Formula  Space group  Theory  tin electric field gradient (V<sub>zz</sub>) [×10²¹ V/m²]  EFG asymmetry (Sn)
monoclinic K<sub>3</sub>NpSn<sub>2</sub>S<sub>6</sub>  C2/m  r²SCAN+rVV10  -0.13  0.78